1. SnNi4SiO8 (F-43m): HSE06 a-axis lattice constant 8.307 Å, D_calc 5.904 g/cm³, average nearest-neighbor distance 1.862 Å, shortest center-to-vertex distance in the Ni coordination polyhedron 2.007 Å, distance from nickel to the furthest atom in its first coordination sphere 2.147 Å
2. NaLiCa2AsP (Pm): PET-MAD-S 1.6 (machine-learned potential) E_form -1.07 eV per atom
3. Ba2NbSnO6 (Fm-3m): MACE-MPA-0 (machine-learned potential) G_VRH 71.20 GPa, aggregate Young's modulus Y (VRH) 166.2 GPa, highest zone-center phonon frequency of the computed cell 406.8 cm-1, Poisson's ratio νH in the Hill approximation 0.167, aggregate compressional wave velocity VP 5.232 km s⁻¹, shear sound speed (polycrystalline) 3.308 km s⁻¹
4. Ti2SiGeO8 (I-4m2): SevenNet-0 (machine-learned potential) lowest ω_opt(Γ) (< 0 if imaginary) 83.18 cm-1
5. Pb6CdTe7 (lead cadmium telluride) (I4/mmm): PBEsol cell volume per atom 32.6 Å3/atom
6. Cu4Cd2SiGeS8 (Pm): HISS cell volume per atom 19.6 Å3/atom
7. MgNbIrNi (F-43m): PBEsol lowest ω_opt(Γ) (< 0 if imaginary) 113.8 cm-1
8. LaYV2O8 (lanthanum yttrium vanadium oxide) (I-4m2): HSE06 G_VRH 44.07 GPa, aggregate Young's modulus Y (VRH) 118.1 GPa, highest zone-center phonon frequency of the computed cell 931.1 cm-1, energy of mixing ΔE_mix (reference states: LaVO4 and YVO4, both in space group I41/amd) 17.54 meV atom⁻¹, Poisson's ratio νH in the Hill approximation 0.340, aggregate compressional wave velocity VP 6.378 km s⁻¹
9. AgLuSeTe (R-3m): PET-OMat-S (machine-learned potential) G_VRH 15.88 GPa, aggregate Young's modulus Y (VRH) 43.46 GPa, C11 72.41 GPa, C12 52.41 GPa, C13 42.50 GPa, C33 76.80 GPa
10. HfV3C4 (Pm-3m): GFN1-xTB (tight binding) aggregate compressional wave velocity VP 6.801 km s⁻¹, shear sound speed (polycrystalline) 3.716 km s⁻¹, θD from elastic constants 580.6 K
11. MgZn4O5 (magnesium zinc oxide) (I4/mmm): r2SCAN+D3(BJ) (remark: doubtful: it includes the strain energy of another functional's geometry) E_form -1.86 eV per atom
12. ZrHfCa2SbP3 (Pm), external pressure of 2 GPa: PBEsol lowest ω_opt(Γ) (< 0 if imaginary) 85.20 cm-1